Simulation summary

Ti-Nb-Ru-Al compound TiNbRu₂Al₄ [No. 115] by DFT (PBEsol) => enthalpy of formation -0.45 eV atom⁻¹
Ni-Sn-Bi compound Ni₃Sn₂Bi₂ [No. 8] by DFT (r2SCAN) (remark: doubtful: it includes the strain energy of another functional's geometry) => enthalpy of formation -0.04 eV atom⁻¹
tin disulfide (SnS₂), 2D sheet by DFT (LDA) (remark: doubtful: it includes the strain energy of another functional's geometry) => enthalpy of formation -0.46 eV atom⁻¹
VWSi₂C₄ [No. 156], 2/2 superlattice by DFT (PBE) => enthalpy of formation 0.18 eV atom⁻¹
ordered Mg₀.₅Zn₀.₅Te [No. 156] by DFT (PBEsol) => enthalpy of formation -0.59 eV atom⁻¹
AuSn₂Sb₂ (gold tin antimonide) [No. 41], 1/1 superlattice by DFT (PBEsol) (remark: doubtful: it includes the strain energy of another functional's geometry) => enthalpy of formation -0.01 eV atom⁻¹
HfZrS2TeSe [P3m1], 2 + 2 superlattice by DFT (PBEsol) (remark: doubtful: it includes the strain energy of another functional's geometry) => enthalpy of formation -1.35 eV atom⁻¹
ordered GaSb₀.₇₅P₀.₂₅ [No. 215] by DFT (LDA) => enthalpy of formation -0.15 eV atom⁻¹
PtPdTe₂Se₂ [No. 10], 1/1 superlattice by DFT (PBEsol) => enthalpy of formation -0.37 eV atom⁻¹
NaAuO [Cmme] by SevenNet-l3i5 (machine-learned potential) => enthalpy of formation -0.76 eV atom⁻¹
In₂Al₂SbAs₂P [No. 25], 2/2 superlattice by DFT (PBE) => enthalpy of formation -0.28 eV atom⁻¹
Rb₂Li₂SeS [No. 11], 4/4 superlattice by PBE+D3(BJ) (remark: doubtful: it includes the strain energy of another functional's geometry) => enthalpy of formation -1.28 eV atom⁻¹